Simulation summary

## bare Mo(110), surface Mo atom (bonded to 10 Mo, and to C of the adsorbate; level with the adsorbate-free surface's top heavy atom; one of 8 alike) beside the adsorbed product of the step AlMe* → Al* + Me* (earlier: AlMe3 monomer dissociates at its bond to Me, then the fragment gives Me to the face), coverage 0.89 per nm²
r2SCAN on r2SCAN+rVV10 geometries results
remark: the product may have lower forms
Bader charge on Mo in the ground state: 0.12 e
atoms-in-molecules (AIM) charge on Mo with the core vacancy present and its charge counted: -0.31 e
full span of initial-state Mo 3d5/2 XPS shifts within the set of like atoms (highest − lowest): 0.08 eV